Calculated properties

Co6In5Al (space group No. 65) was studied in MACE-MPA-0 (machine-learned potential) (remark: without LO-TO splitting), where its highest phonon wavenumber at q = 0 (without LO–TO splitting) equals 256 cm^-1.
ScAgSe2 (space group No. 156) was studied in MACE-MPA-0 (machine-learned potential) (remark: without LO-TO splitting), where its highest phonon wavenumber at q = 0 (without LO–TO splitting) equals 243 cm^-1.
Within SevenNet-0 (machine-learned potential), RbTlSc2Te4 (space group No. 187) (remark: without LO-TO splitting) is found to have a highest phonon wavenumber at q = 0 (without LO–TO splitting) of 198 cm^-1.
La3Mg4Sc (space group P4/mmm) was studied in SevenNet-l3i5 (machine-learned potential) (remark: without LO-TO splitting), where its highest phonon wavenumber at q = 0 (without LO–TO splitting) equals 201 cm^-1.
Within PET-OMat-S (machine-learned potential), Hf2CoPd9 (space group No. 123) (remark: without LO-TO splitting) is found to have a highest phonon wavenumber at q = 0 (without LO–TO splitting) of 199 cm^-1.
Within HSE06 hybrid DFT, Sc2HfIn (space group No. 123) (remark: without LO-TO splitting) is found to have a highest phonon wavenumber at q = 0 (without LO–TO splitting) of 201 cm^-1.
MoP2 (space group No. 205) was studied in MACE-MPA-0 (machine-learned potential) (remark: without LO-TO splitting), where its highest phonon wavenumber at q = 0 (without LO–TO splitting) equals 315 cm^-1.
WMn2Ge (space group No. 123) was studied in rSCAN (remark: without LO-TO splitting), where its highest phonon wavenumber at q = 0 (without LO–TO splitting) equals 334 cm^-1.
RbCuAg2Se2 (space group No. 12) was studied in r2SCAN+D3(BJ)-ATM (remark: without LO-TO splitting), where its highest phonon wavenumber at q = 0 (without LO–TO splitting) equals 318 cm^-1.
MgLi2SnS4 (space group P-42m) was studied in GGA-PBEsol (remark: without LO-TO splitting), where its highest phonon wavenumber at q = 0 (without LO–TO splitting) equals 397 cm^-1.
Within MACE-MPA-0 (machine-learned potential), Nb2CuAl3 (space group No. 166) (remark: without LO-TO splitting) is found to have a highest phonon wavenumber at q = 0 (without LO–TO splitting) of 507 cm^-1.
Mn2Fe2Ni3 (space group No. 160) was studied in PET-OMat-S (machine-learned potential) (remark: without LO-TO splitting), where its highest phonon wavenumber at q = 0 (without LO–TO splitting) equals 296 cm^-1.